Relaxed structures from a DFT study of randomly placed Al atoms on Ni sites in Ni3Al (Pm-3m); 12.0 per 100 lattice sites, or 16% of the Ni sites, begun with parallel moments

They can include metastable forms, forms that only their symmetry keeps from distorting, and reference structures, such as a clean host or a free molecule. Many lattices were held, and may come from another functional. Learned potentials proposed many of the starting structures, and made any amorphous part.

A periodic cell (77 Al and 131 Ni atoms), relaxed in PBEsol with the lattice free:
208
Lattice="-0.0001 -10.7511 -7.1036 -0.0116 -7.1673 10.655 -14.2891 -0.0072 0.0106" pbc="T T T"
Al -14.1 -10.683 -6.964
Ni -1.827 -10.685 -5.439
Ni -3.641 -8.936 -5.426
Ni 0 -8.915 -5.42
Al -8.901 -11.018 -5.343
Ni -5.38 -10.776 -5.322
Ni -10.573 -9.081 -5.309
Ni -7.237 -9.124 -5.348
Ni -12.474 -10.702 -5.2
Ni -1.894 -8.896 -3.666
Al -0.033 -7.333 -3.719
Al -3.735 -7.162 -3.721
Ni -1.798 -12.462 -3.587
Al -3.6 -10.745 -3.595
Al -0.123 -10.551 -3.565
Ni -5.394 -8.989 -3.611
Al -10.651 -7.165 -3.564
Ni -1.773 -5.487 -3.551
Ni -8.925 -12.593 -3.487
Ni -5.339 -12.583 -3.517
Al -12.563 -12.491 -3.51
Al -7.005 -10.891 -3.465
Ni -12.463 -8.922 -3.512
Al -7.017 -7.147 -3.452
Al -10.739 -10.722 -3.416
Al -8.843 -8.954 -3.45
Ni -0.041 -12.508 -1.859
Ni -3.662 -8.957 -1.85
Ni -12.531 -14.297 -1.764
Ni -10.718 -12.547 -1.788
Ni -8.901 -10.769 -1.811
Ni -5.361 -10.775 -1.79
Ni -12.499 -10.714 -1.76
Ni -1.835 -10.682 -1.821
Ni -7.105 -8.963 -1.814
Al -1.904 -7.341 -1.82
Ni -5.339 -7.158 -1.797
Ni -12.542 -7.085 -1.805
Ni -8.896 -7.073 -1.829
Ni -3.565 -5.468 -1.815
Al -0.105 -5.416 -1.759
Ni -10.724 -5.289 -1.842
Ni -7.099 -5.266 -1.806
Al -12.472 -3.608 -1.761
Ni -5.309 -3.592 -1.834
Ni -9.014 -14.375 -1.691
Ni -7.144 -12.601 -1.721
Ni -3.553 -12.506 -1.732
Ni -10.681 -8.893 -1.728
Ni -0.007 -8.878 -1.734
Al -8.896 -3.599 -1.746
Ni -1.701 -3.589 -1.672
Al -7.148 -10.85 -0.107
Al -0.025 -10.835 -0.145
Al -3.696 -10.72 -0.092
Ni -5.452 -8.962 -0.053
Al -7.137 -6.992 -0.119
Al -3.655 -3.62 -0.148
Al -10.92 -0.149 -0.055
Al -7.16 -14.393 0.013
Al -3.527 -14.35 -0.01
Ni -8.92 -12.576 0.003
Ni -5.349 -12.567 -0.017
Ni -12.494 -12.518 -0.026
Ni -1.824 -12.471 -0.018
Al -10.569 -10.821 -0.018
Ni -1.844 -9.01 0.009
Al -12.457 -8.936 -0.035
Ni -8.822 -8.908 -0.047
Al -3.71 -7.368 0.017
Al -10.584 -7.004 -0.03
Ni -1.839 -5.495 -0.017
Ni -5.281 -5.42 -0.023
Ni -12.575 -5.338 0.009
Ni -8.889 -5.22 0.021
Al -6.885 -3.615 0.028
Ni -8.909 -1.931 0.016
Ni -5.307 -1.838 -0.015
Al -10.749 -14.259 0.111
Al -0.014 -14.165 0.13
Al -10.814 -3.581 0.147
Ni -12.604 -1.909 0.055
Al -1.864 -1.77 0.148
Al -0.093 -7.198 0.191
Al -0.063 -3.691 0.294
Ni -5.346 -14.341 1.708
Ni -7.149 -12.56 1.711
Ni -12.45 -10.75 1.681
Ni -5.439 -10.765 1.727
Ni -14.283 -9.108 1.709
Ni -10.649 -8.937 1.663
Al -7.052 -8.901 1.671
Ni -12.488 -7.163 1.671
Al -3.586 -5.428 1.694
Ni -7.153 -16.17 1.763
Ni -3.574 -16.088 1.808
Ni -12.499 -14.296 1.808
Ni -8.944 -14.339 1.803
Ni -1.81 -14.232 1.834
Ni -10.69 -12.539 1.757
Ni -3.62 -12.468 1.752
Ni -14.27 -12.414 1.808
Al -1.826 -10.762 1.791
Ni -8.835 -10.722 1.791
Ni -3.661 -9.077 1.777
Ni -1.89 -7.258 1.834
Ni -8.853 -7.108 1.783
Ni -5.36 -7.119 1.847
Ni -10.729 -5.307 1.764
Ni -7.089 -5.29 1.848
Al -8.868 -3.574 1.82
Ni -1.95 -3.641 1.808
Ni -7.058 -1.873 1.793
Ni -10.767 -1.797 1.848
Ni -3.615 -1.77 1.761
Ni -0.035 -1.72 1.814
Ni -14.277 -16.07 1.887
Ni -10.763 -16.121 1.875
Ni -0.064 -5.451 1.887
Ni -12.549 -3.599 1.897
Ni -5.215 -3.619 1.871
Al -7.068 -14.337 3.391
Al -10.765 -10.91 3.45
Al -10.816 -7.079 3.353
Al -0.096 -3.514 3.45
Al -3.783 -17.886 3.524
Al -8.941 -16.158 3.454
Ni -5.42 -16.115 3.523
Al -1.825 -16.054 3.535
Al -14.225 -14.206 3.541
Al -3.719 -14.202 3.533
Ni -8.842 -12.538 3.519
Ni -5.43 -12.511 3.525
Al -7.058 -10.768 3.518
Ni -12.391 -8.998 3.468
Al -8.981 -8.951 3.489
Al -14.175 -7.394 3.451
Ni -12.446 -16.1 3.597
Al -10.744 -14.226 3.56
Ni -12.5 -12.531 3.584
Ni -1.841 -12.443 3.554
Al -3.738 -10.717 3.636
Ni -1.759 -9.07 3.573
Ni -5.467 -8.897 3.576
Al -3.534 -7.462 3.576
Al -7.256 -7.046 3.592
Al -1.811 -5.467 3.598
Ni -12.534 -5.386 3.553
Ni -8.988 -5.323 3.593
Al -10.744 -3.585 3.597
Al -14.181 -10.755 3.66
Al -5.329 -5.339 3.66
Al -7.146 -3.519 3.734
Al -3.524 -3.377 3.69
Ni -1.858 -14.287 5.222
Ni -8.952 -10.704 5.208
Ni -12.439 -14.404 5.336
Ni -8.836 -14.37 5.317
Ni -5.515 -14.369 5.277
Ni -10.611 -12.572 5.325
Ni -0.046 -12.58 5.325
Al -7.141 -12.545 5.326
Ni -3.655 -12.506 5.325
Ni -1.861 -10.767 5.312
Ni -14.235 -8.958 5.319
Ni -7.234 -8.868 5.312
Ni -9.129 -7.196 5.306
Ni -1.667 -7.181 5.303
Ni -3.54 -5.474 5.305
Ni -1.696 -3.594 5.302
Ni -12.436 -10.757 5.35
Ni -5.413 -10.671 5.359
Al -10.862 -8.916 5.353
Ni -3.534 -8.944 5.43
Ni -12.488 -7.179 5.372
Ni -7.193 -5.461 5.381
Al -10.788 -5.41 5.414
Al -14.163 -5.344 5.385
Ni -5.328 -3.616 5.374
Al -5.357 -7.283 5.482
Al -12.502 -12.602 6.882
Al -0.151 -10.738 6.894
Al -10.62 -10.805 7.001
Ni -8.84 -12.484 7.07
Ni -5.402 -12.493 7.081
Al -3.515 -10.775 7.148
Al -7.087 -10.588 7.062
Ni -9.018 -8.995 7.1
Ni -1.738 -8.953 7.13
Al -0.017 -7.162 7.134
Ni -5.343 -5.436 7.108
Ni -12.555 -9.028 7.17
Ni -5.323 -8.934 7.17
Al -7.327 -7.209 7.222
Al -3.369 -7.121 7.236
Ni -12.529 -5.361 7.193
Ni -9.035 -5.417 7.182
Ni -1.683 -5.326 7.16
Al -10.765 -7.203 7.389
Ni -5.342 -7.176 8.8
Ni -10.737 -9.116 8.935
Ni -7.141 -9.027 8.897
Al -0.058 -8.976 8.916
Ni -3.521 -8.94 8.905
Ni -12.631 -7.19 8.901
Ni -8.963 -7.269 9.015
Ni -1.695 -7.159 9.056
Al -6.972 -7.284 10.565

A periodic cell (77 Al and 131 Ni atoms), relaxed in PBEsol with the lattice free:
208
Lattice="-10.6071 -7.1464 -3.6017 -7.0715 3.5578 10.8359 -3.5241 10.7155 -7.2303" pbc="T T T"
Al -12.274 3.563 -9.065
Ni -10.563 5.339 -9.118
Ni -12.448 5.341 -7.29
Ni -8.732 5.384 -7.294
Al -10.483 6.984 -7.254
Al -10.365 3.664 -7.203
Al -7.082 7.194 -7.209
Ni -5.31 8.936 -7.213
Al -12.318 1.776 -7.132
Al -14.337 3.547 -7.044
Al -10.562 -1.756 -5.496
Ni -12.267 -0.002 -5.489
Ni -14.148 1.67 -5.462
Ni -10.518 1.773 -5.508
Ni -12.351 3.562 -5.509
Ni -10.588 5.305 -5.462
Ni -7.06 5.419 -5.48
Ni -5.289 7.205 -5.47
Ni -5.288 10.754 -5.539
Ni -8.845 0.018 -5.418
Ni -8.743 3.589 -5.447
Ni -14.152 5.322 -5.399
Ni -17.643 5.357 -5.36
Ni -12.367 7.049 -5.443
Ni -8.918 7.183 -5.38
Ni -7.106 9.055 -5.411
Ni -15.987 3.493 -5.341
Ni -3.498 9.056 -5.329
Al -10.482 3.428 -3.795
Al -7.032 7.081 -3.832
Al -3.523 7.075 -3.758
Al -10.554 -3.543 -3.733
Ni -12.322 -1.749 -3.665
Al -7.058 -0.116 -3.715
Ni -12.361 1.791 -3.712
Al -14.225 3.486 -3.746
Al -7.073 3.734 -3.731
Al -10.752 6.988 -3.726
Al -8.769 9.031 -3.655
Ni -8.886 -1.777 -3.63
Ni -15.928 1.705 -3.583
Ni -8.727 1.779 -3.617
Ni -5.343 1.824 -3.63
Ni -12.326 5.156 -3.615
Ni -15.889 5.277 -3.589
Ni -8.901 5.394 -3.627
Ni -5.3 5.435 -3.65
Al -14.087 7.081 -3.59
Ni -12.338 8.923 -3.624
Ni -5.35 8.891 -3.648
Al -6.844 10.87 -3.588
Al -14.049 -0.002 -3.525
Al -10.573 0.122 -3.537
Al -3.535 3.722 -3.513
Al -6.995 1.814 -1.909
Ni -5.384 3.687 -1.896
Ni -14.099 5.207 -1.851
Ni -7.123 8.86 -1.871
Ni -8.883 10.717 -1.852
Al -10.721 -5.395 -1.779
Al -8.817 -3.513 -1.788
Al -12.414 -3.326 -1.849
Ni -7.059 -1.876 -1.828
Ni -14.244 -1.78 -1.803
Ni -10.588 -1.814 -1.826
Ni -12.349 -0.007 -1.801
Ni -8.778 -0.006 -1.789
Ni -5.405 -0.028 -1.823
Ni -14.191 1.748 -1.842
Ni -3.643 1.83 -1.839
Al -12.424 3.336 -1.845
Ni -15.923 3.502 -1.812
Ni -8.776 3.563 -1.769
Ni -1.745 3.621 -1.846
Al -10.609 5.218 -1.814
Ni -17.628 5.259 -1.776
Ni -7.094 5.461 -1.838
Ni -3.494 5.513 -1.826
Ni -12.267 7.049 -1.826
Al -8.807 7.098 -1.791
Al -5.33 7.166 -1.817
Ni -14.017 8.94 -1.76
Al -10.79 8.979 -1.8
Ni -10.564 1.806 -1.748
Ni -15.753 7.093 -1.741
Al -3.591 -0.118 -0.173
Al -1.875 1.808 -0.245
Al -3.738 3.758 -0.155
Al -7.089 -0.087 -0.099
Al -14.155 0.065 -0.071
Ni -5.326 1.816 -0.083
Al -17.556 6.987 -0.111
Al -13.929 7.117 -0.109
Ni -12.315 -5.226 0.008
Al -14.179 -3.674 -0.043
Ni -12.477 -1.816 0.027
Ni -8.84 -1.836 -0.023
Ni -5.392 -1.77 0.025
Al -10.71 -0.162 0.013
Ni -15.959 1.715 0.043
Ni -12.374 1.742 0.027
Al -14.251 3.373 -0.005
Al -6.99 3.682 -0.043
Ni -12.395 5.209 -0.028
Ni -15.769 5.304 -0.014
Ni -19.374 5.361 0.042
Ni -8.855 5.4 0.017
Ni -5.393 5.518 0.007
Al -15.809 8.93 -0.021
Ni -9.027 8.897 -0.027
Al -7.131 10.627 0.017
Al -10.583 10.923 -0.001
Al -8.893 1.766 0.062
Al -17.616 3.572 0.074
Al -7.136 7.321 0.139
Ni -12.236 8.963 0.064
Ni -8.777 12.516 0.059
Al -10.645 -3.461 0.239
Al -10.672 3.568 0.236
Al -10.723 7.007 0.161
Al -5.231 0.253 1.745
Ni -7.096 1.761 1.699
Ni -3.434 1.901 1.664
Ni -15.745 7.155 1.731
Al -7.252 -1.827 1.772
Ni -15.856 -0.092 1.846
Ni -8.865 -0.016 1.77
Ni -14.155 1.685 1.843
Ni -10.645 1.707 1.774
Ni -17.667 1.76 1.849
Ni -15.807 3.525 1.818
Ni -12.509 3.498 1.822
Ni -8.802 3.594 1.78
Ni -5.342 3.552 1.777
Al -14.111 5.318 1.818
Ni -14.042 8.978 1.772
Ni -10.568 12.464 1.838
Ni -12.417 -3.593 1.901
Al -14.024 -1.768 1.881
Ni -10.628 -1.774 1.897
Ni -12.398 -0.013 1.868
Ni -19.364 3.612 1.866
Ni -10.636 5.335 1.884
Ni -17.562 5.439 1.865
Al -7.078 5.388 1.886
Ni -12.4 7.141 1.856
Ni -8.866 7.132 1.878
Ni -5.412 7.147 1.887
Al -10.576 9.021 1.864
Ni -7.138 8.953 1.885
Ni -8.847 10.726 1.854
Ni -12.308 10.759 1.855
Al -17.686 -0.183 3.497
Al -7.05 3.401 3.519
Al -10.743 3.48 3.451
Al -17.486 3.584 3.484
Al -10.601 14.136 3.462
Ni -15.808 -1.889 3.64
Al -7.229 0.255 3.633
Ni -15.924 1.708 3.597
Ni -12.381 1.736 3.649
Ni -5.259 1.748 3.629
Ni -19.371 1.784 3.582
Ni -8.933 1.861 3.569
Ni -12.404 5.34 3.629
Ni -15.768 5.37 3.611
Al -10.614 7.137 3.629
Ni -12.302 8.976 3.627
Ni -12.346 -1.807 3.729
Al -10.601 -0.004 3.651
Al -14.145 3.445 3.723
Ni -8.886 5.257 3.678
Ni -5.284 5.275 3.677
Al -14.066 7.236 3.688
Ni -8.868 8.94 3.672
Al -14.11 0.023 3.765
Al -7.116 7.173 3.806
Al -10.546 10.849 3.768
Al -13.998 -3.669 3.861
Ni -17.675 -1.806 5.442
Ni -15.949 -0.062 5.378
Ni -8.835 0.097 5.428
Ni -14.167 1.745 5.423
Ni -10.634 1.821 5.431
Ni -12.347 3.542 5.427
Ni -7.08 5.16 5.435
Ni -14.097 5.36 5.425
Ni -12.316 7.188 5.429
Ni -10.582 8.935 5.408
Ni -15.855 -3.586 5.485
Ni -14.12 -1.815 5.531
Ni -12.311 -0.017 5.481
Ni -7.065 1.892 5.456
Al -8.859 3.466 5.452
Al -5.29 3.468 5.513
Al -10.734 5.355 5.474
Ni -8.925 7.086 5.456
Al -14.164 0.056 7.107
Al -10.464 0.087 7.236
Ni -12.377 1.731 7.221
Ni -8.946 5.269 7.238
Ni -15.982 -1.815 7.28
Ni -8.837 1.845 7.269
Al -10.737 3.471 7.398
Al -7.059 3.558 7.457
Ni -12.35 -0.026 8.962
Ni -10.635 1.709 9.046
Ni -8.892 3.527 9.049

A periodic cell (77 Al and 131 Ni atoms), relaxed in PBEsol with the lattice free:
208
Lattice="-3.6186 10.7769 0.0064 0.011 -0.0049 -14.0615 -14.4336 -3.5788 0.0097" pbc="T T T"
Ni -12.705 -1.838 -14.03
Al -10.981 -0.152 -13.996
Al -3.399 0.144 -13.995
Ni -9.153 1.685 -14
Ni -1.606 1.851 -13.984
Al -18.009 7.192 -14.006
Al -3.574 7.281 -13.983
Al -8.988 9.094 -14.027
Ni -5.306 9.059 -14.046
Al -7.265 0.108 -13.866
Ni -3.55 5.248 -12.465
Ni -7.224 5.315 -12.511
Ni -9.049 7.203 -12.503
Ni -14.403 1.723 -12.374
Ni -16.126 3.545 -12.417
Ni -5.413 3.529 -12.377
Ni -9.125 3.596 -12.398
Ni -10.901 5.481 -12.411
Ni -5.376 7.181 -12.404
Ni -5.372 0.023 -12.274
Al -10.855 1.8 -12.253
Ni -3.547 1.888 -12.257
Ni -12.641 3.64 -12.338
Al -14.545 5.378 -12.33
Al -12.699 7.316 -12.314
Ni -10.838 8.947 -12.347
Ni -7.156 9.044 -12.328
Ni -3.554 8.997 -12.265
Ni -10.901 -1.873 -12.236
Ni -9.118 -0.067 -12.214
Ni -12.633 -0.012 -12.207
Ni -1.669 0.018 -12.201
Ni -7.265 1.791 -12.212
Al -1.776 3.581 -12.224
Ni -16.238 7.143 -12.218
Al -14.285 -1.836 -12.132
Al -7.239 7.065 -10.878
Al -3.564 7.117 -10.801
Ni -9.049 5.428 -10.684
Ni -5.411 5.387 -10.683
Al -3.554 0.158 -10.614
Ni -16.213 1.832 -10.574
Ni -9.083 1.842 -10.551
Al -14.307 3.468 -10.581
Al -7.26 3.643 -10.604
Ni -12.73 5.471 -10.605
Al -10.828 7.181 -10.585
Ni -8.977 8.89 -10.589
Ni -8.997 -1.865 -10.485
Al -7.193 -0.051 -10.546
Ni -12.527 1.833 -10.518
Ni -5.43 1.824 -10.54
Al -10.843 3.772 -10.51
Ni -16.191 5.284 -10.501
Ni -5.444 8.87 -10.523
Ni -12.638 -1.824 -10.421
Al -10.808 -0.109 -10.407
Ni -1.68 1.87 -10.449
Al -3.715 3.625 -10.438
Al -14.307 0.151 -10.313
Al -14.519 7.222 -10.33
Al -3.608 10.576 -10.312
Al -5.416 6.974 -8.851
Al -7.261 8.978 -8.906
Ni -8.929 0.011 -8.838
Ni -5.409 -0.015 -8.775
Ni -3.637 1.837 -8.769
Ni -10.782 1.891 -8.817
Ni -7.218 1.859 -8.837
Ni -12.588 3.628 -8.781
Ni -9.022 3.677 -8.812
Ni -5.476 3.657 -8.799
Ni -1.812 3.705 -8.779
Ni -14.397 5.253 -8.771
Ni -10.883 5.436 -8.778
Ni -7.236 5.418 -8.83
Ni -3.575 5.518 -8.826
Al -9.045 6.97 -8.799
Ni -12.612 7.143 -8.766
Ni -14.342 -1.795 -8.697
Ni -10.787 -1.815 -8.704
Ni -1.843 -0.09 -8.672
Ni -12.549 0.049 -8.73
Ni -14.397 1.953 -8.74
Al -16.218 3.582 -8.744
Ni -16.228 7.087 -8.707
Ni -10.754 8.872 -8.713
Ni -3.671 8.735 -8.645
Al -10.655 0.148 -7.207
Al -14.426 0.182 -7.17
Al -1.76 1.852 -7.219
Ni -8.998 -1.805 -7.075
Al -3.734 0.081 -7.077
Al -3.707 3.798 -7.129
Al -14.382 7.013 -7.104
Ni -12.486 -1.706 -7.01
Al -7.294 0.158 -7.042
Ni -12.583 1.847 -7.041
Ni -16.219 1.862 -6.956
Ni -8.987 1.902 -7.047
Ni -5.425 1.881 -7.022
Al -10.815 3.628 -7.002
Al -7.223 3.634 -6.99
Ni -16.197 5.279 -6.974
Ni -9.062 5.38 -6.968
Al -17.848 7.186 -7.012
Ni -12.625 5.319 -6.935
Ni -5.458 5.392 -6.946
Al -11.004 7.056 -6.886
Al -9.13 8.978 -6.854
Al -5.405 8.966 -6.857
Al -14.318 3.583 -6.842
Al -7.256 6.97 -6.8
Al -3.585 7.022 -6.766
Ni -1.858 0.105 -5.453
Al -10.688 -1.806 -5.359
Ni -14.421 -1.655 -5.447
Al -12.626 0.13 -5.361
Ni -7.304 -1.793 -5.316
Ni -9.053 0.036 -5.323
Ni -10.789 1.794 -5.297
Al -3.637 1.869 -5.276
Ni -1.869 3.574 -5.33
Ni -16.131 7.218 -5.314
Ni -7.254 9 -5.324
Ni -3.566 9.012 -5.335
Ni -5.376 0.073 -5.226
Ni -14.449 1.738 -5.191
Ni -7.218 1.829 -5.201
Ni -16.204 3.584 -5.155
Ni -9.028 3.597 -5.238
Ni -14.432 5.39 -5.168
Ni -12.689 7.172 -5.156
Ni -9.077 7.167 -5.214
Ni -5.467 7.159 -5.165
Ni -12.578 3.554 -5.131
Ni -5.408 3.557 -5.072
Ni -7.265 5.34 -5.096
Ni -3.641 5.298 -5.1
Ni -10.805 5.369 -5.127
Al -14.411 -3.408 -3.746
Ni -12.548 -1.684 -3.642
Al -7.257 -0.118 -3.636
Ni -1.829 1.767 -3.58
Al -3.619 7.251 -3.629
Ni -5.329 9.049 -3.584
Ni -9.097 -1.719 -3.506
Al -3.503 -0.151 -3.479
Al -14.447 -0.134 -3.474
Al -10.829 0.116 -3.51
Ni -12.625 1.735 -3.508
Ni -9.017 1.696 -3.501
Al -10.698 3.467 -3.469
Al -14.438 3.607 -3.499
Al -12.591 5.421 -3.482
Al -1.797 5.361 -3.471
Ni -16.308 5.459 -3.537
Al -7.316 7.325 -3.45
Ni -9.031 9.044 -3.48
Al -5.498 1.75 -3.381
Al -7.466 3.568 -3.404
Ni -9.054 5.422 -3.389
Al -5.484 5.375 -3.428
Al -14.569 7.217 -3.422
Al -10.756 7.358 -3.448
Al -3.555 3.542 -3.33
Ni -12.624 3.583 -1.872
Ni -14.416 -1.802 -1.785
Ni -10.883 -1.706 -1.81
Ni -12.617 -0.017 -1.801
Ni -1.701 0.057 -1.781
Ni -7.266 1.67 -1.756
Ni -3.57 1.694 -1.824
Ni -14.391 1.784 -1.824
Ni -5.476 3.542 -1.771
Ni -16.301 3.648 -1.79
Ni -14.496 5.415 -1.826
Ni -10.855 5.427 -1.77
Ni -5.358 7.232 -1.777
Ni -16.366 7.256 -1.816
Ni -12.682 7.274 -1.843
Al -3.627 9.057 -1.836
Ni -7.227 -1.655 -1.681
Al -9.048 -0.005 -1.703
Ni -5.386 -0.016 -1.738
Ni -10.857 1.737 -1.715
Ni -1.762 3.532 -1.741
Ni -7.239 5.39 -1.662
Ni -3.632 5.392 -1.74
Ni -7.14 9.051 -1.673
Ni -9.083 3.517 -1.62
Ni -9.001 7.264 -1.631
Al -14.307 3.586 -0.165
Al -10.958 7.248 -0.156
Al -14.577 7.31 -0.189
Al -14.253 0.004 -0.112
Al -16.215 1.814 -0.149
Al -3.635 3.355 -0.137
Al -11.02 3.644 -0.097
Ni -9.096 -1.749 0.006
Ni -5.399 1.7 -0.003
Ni -12.583 1.776 0.004
Al -7.254 3.323 0.002
Al -5.399 5.324 -0.026
Ni -16.239 5.439 -0.045
Al -9.053 5.383 -0.042
Ni -12.78 5.527 -0.035
Al -7.1 7.3 -0.016

A periodic cell (52 Al and 156 Ni atoms), relaxed in PBEsol with the lattice free:
208
Lattice="-0.0013 -10.5449 -7.0302 -0.0002 -7.0304 10.5458 -14.0556 -0.0013 -0.0006" pbc="T T T"
Ni -12.3 -10.546 -5.273
Ni -8.786 -10.546 -5.273
Ni -5.272 -10.546 -5.273
Ni -1.758 -10.545 -5.273
Ni -10.542 -8.789 -5.274
Ni -7.029 -8.788 -5.273
Ni -3.515 -8.788 -5.273
Ni -0.001 -8.787 -5.273
Ni -12.3 -12.304 -3.515
Ni -8.786 -12.303 -3.515
Ni -5.272 -12.303 -3.515
Ni -1.758 -12.303 -3.515
Al -10.543 -10.546 -3.515
Al -7.029 -10.545 -3.515
Al -3.516 -10.545 -3.515
Al -0.001 -10.545 -3.515
Ni -12.299 -8.788 -3.516
Ni -8.786 -8.788 -3.516
Ni -5.272 -8.787 -3.516
Ni -1.758 -8.787 -3.515
Al -10.543 -7.031 -3.516
Al -7.029 -7.03 -3.516
Al -3.515 -7.03 -3.515
Al -0.001 -7.03 -3.515
Ni -12.299 -5.273 -3.516
Ni -8.785 -5.273 -3.516
Ni -5.271 -5.272 -3.515
Ni -1.758 -5.272 -3.515
Ni -10.542 -12.304 -1.758
Ni -7.029 -12.303 -1.758
Ni -3.515 -12.303 -1.758
Ni -0.001 -12.303 -1.757
Ni -12.3 -10.546 -1.758
Ni -8.786 -10.546 -1.758
Ni -5.272 -10.545 -1.758
Ni -1.758 -10.545 -1.758
Ni -10.542 -8.788 -1.758
Ni -7.029 -8.788 -1.758
Ni -3.515 -8.788 -1.758
Ni -0.001 -8.788 -1.758
Ni -12.299 -7.031 -1.758
Ni -8.785 -7.03 -1.758
Ni -5.271 -7.03 -1.758
Ni -1.758 -7.03 -1.758
Ni -10.542 -5.274 -1.758
Ni -7.028 -5.273 -1.758
Ni -3.514 -5.273 -1.758
Ni 0 -5.273 -1.758
Ni -12.3 -3.516 -1.758
Ni -8.785 -3.516 -1.758
Ni -5.271 -3.516 -1.758
Ni -1.757 -3.515 -1.757
Al -10.543 -14.061 0
Al -7.029 -14.061 0
Al -3.516 -14.06 0
Al -0.001 -14.06 0.001
Ni -12.3 -12.303 0
Ni -8.786 -12.303 0
Ni -5.272 -12.302 0
Ni -1.758 -12.302 0
Al -10.543 -10.546 0
Al -7.029 -10.545 0
Al -3.515 -10.545 0
Al -0.001 -10.545 0
Ni -12.299 -8.788 0
Ni -8.786 -8.788 0
Ni -5.272 -8.787 0
Ni -1.758 -8.787 0
Al -10.543 -7.031 0
Al -7.029 -7.031 0
Al -3.515 -7.031 0
Al -0.001 -7.03 0
Ni -12.299 -5.274 0
Ni -8.785 -5.273 0
Ni -5.271 -5.273 0
Ni -1.757 -5.273 0
Al -10.543 -3.517 0
Al -7.028 -3.516 0
Al -3.514 -3.516 0
Al -0.001 -3.516 0.001
Ni -12.299 -1.759 0
Ni -8.785 -1.758 0
Ni -5.271 -1.758 0
Ni -1.757 -1.758 0
Al -10.542 -0.001 0
Al -7.028 -0.001 0
Al -3.514 -0.001 0
Al 0 0 0.001
Ni -10.543 -15.819 1.758
Ni -7.029 -15.819 1.758
Ni -3.515 -15.818 1.758
Ni -0.001 -15.818 1.758
Ni -12.3 -14.061 1.757
Ni -8.786 -14.061 1.757
Ni -5.272 -14.06 1.757
Ni -1.758 -14.06 1.758
Ni -10.543 -12.303 1.757
Ni -7.029 -12.303 1.757
Ni -3.515 -12.303 1.757
Ni -0.001 -12.303 1.758
Ni -12.3 -10.546 1.757
Ni -8.786 -10.545 1.757
Ni -5.272 -10.545 1.757
Ni -1.758 -10.545 1.757
Ni -10.542 -8.789 1.757
Ni -7.029 -8.788 1.757
Ni -3.514 -8.788 1.757
Ni -0.001 -8.788 1.758
Ni -12.299 -7.032 1.757
Ni -8.785 -7.031 1.757
Ni -5.271 -7.031 1.757
Ni -1.757 -7.031 1.758
Ni -10.542 -5.274 1.757
Ni -7.028 -5.274 1.757
Ni -3.514 -5.273 1.758
Ni 0 -5.273 1.758
Ni -12.299 -3.517 1.757
Ni -8.785 -3.516 1.757
Ni -5.271 -3.516 1.758
Ni -1.757 -3.516 1.758
Ni -10.542 -1.759 1.757
Ni -7.028 -1.759 1.757
Ni -3.514 -1.758 1.757
Ni 0 -1.758 1.758
Ni -12.3 -15.819 3.515
Ni -8.786 -15.819 3.515
Ni -5.272 -15.818 3.515
Ni -1.758 -15.818 3.516
Al -10.543 -14.061 3.515
Al -7.029 -14.061 3.515
Al -3.516 -14.06 3.515
Al -0.002 -14.06 3.516
Ni -12.3 -12.304 3.515
Ni -8.786 -12.303 3.515
Ni -5.272 -12.303 3.515
Ni -1.758 -12.303 3.515
Al -10.543 -10.546 3.515
Al -7.029 -10.546 3.515
Al -3.515 -10.545 3.515
Al -0.001 -10.545 3.516
Ni -12.299 -8.788 3.515
Ni -8.785 -8.788 3.515
Ni -5.272 -8.788 3.515
Ni -1.757 -8.788 3.515
Al -10.542 -7.031 3.516
Al -7.029 -7.031 3.515
Al -3.515 -7.031 3.515
Al -0.001 -7.03 3.516
Ni -12.299 -5.274 3.515
Ni -8.785 -5.274 3.515
Ni -5.271 -5.273 3.515
Ni -1.757 -5.273 3.516
Al -10.542 -3.516 3.515
Al -7.028 -3.516 3.515
Al -3.514 -3.516 3.516
Al 0 -3.516 3.516
Ni -12.3 -14.061 5.272
Ni -8.786 -14.061 5.272
Ni -5.272 -14.06 5.272
Ni -1.758 -14.06 5.273
Ni -10.542 -12.303 5.272
Ni -7.028 -12.303 5.272
Ni -3.515 -12.303 5.273
Ni -0.001 -12.303 5.273
Ni -12.299 -10.546 5.272
Ni -8.785 -10.546 5.272
Ni -5.272 -10.545 5.272
Ni -1.758 -10.545 5.273
Ni -10.542 -8.789 5.273
Ni -7.028 -8.788 5.273
Ni -3.514 -8.788 5.273
Ni -0.001 -8.788 5.273
Ni -12.299 -7.031 5.273
Ni -8.785 -7.031 5.273
Ni -5.271 -7.031 5.273
Ni -1.757 -7.031 5.273
Ni -10.542 -5.274 5.273
Ni -7.028 -5.274 5.273
Ni -3.514 -5.273 5.273
Ni 0 -5.273 5.273
Ni -12.298 -3.516 5.273
Ni -8.785 -3.516 5.273
Ni -5.271 -3.516 5.273
Ni -1.757 -3.515 5.273
Al -10.543 -10.546 7.031
Al -7.029 -10.546 7.031
Al -3.515 -10.546 7.031
Al -0.001 -10.546 7.031
Ni -12.299 -8.789 7.031
Ni -8.785 -8.789 7.031
Ni -5.271 -8.788 7.031
Ni -1.757 -8.788 7.031
Al -10.542 -7.032 7.031
Al -7.028 -7.031 7.031
Al -3.515 -7.031 7.031
Al -0.001 -7.031 7.031
Ni -12.299 -5.274 7.031
Ni -8.785 -5.274 7.031
Ni -5.271 -5.273 7.031
Ni -1.757 -5.273 7.031
Ni -10.542 -8.789 8.788
Ni -7.028 -8.789 8.788
Ni -3.514 -8.789 8.789
Ni -0.001 -8.788 8.789
Ni -12.299 -7.032 8.788
Ni -8.785 -7.032 8.788
Ni -5.271 -7.031 8.788
Ni -1.757 -7.031 8.788
